Within B3LYP-D4/C-PCM, the third transition state (TS3) in the mechanism by which HCl breaks the Al–P bond of Al(OH)2(H2O)-PH2 (a cluster representing AlP) in water (3 further explicit waters, etchant at 1 mol/L, its parts already together, a path on which the metal first binds the new group; at this point: Al-P breaks) is found to have a r(Al–P_leaving) of 2.990 Å and a modulus of the imaginary frequency ωi of 72 cm⁻¹.